monoclinic ZrO2 in P21/c, Nb on Zr's site next to a vacancy of O, charge -2, spin 1/2, on the O site with 4 Zr at a mean 2.21 Å, about C1 symmetry, nucleus: Zr with 6 O at 2.11 to 2.24 Å, 3.12 Å from the atom with the most spin
functional: HSE06
remark: hardly checked against measurements for such a metal; the isotropic part lacks core polarization
axial ⁹¹Zr hyperfine coupling b (A∥ = a + 2b): 3.71 MHz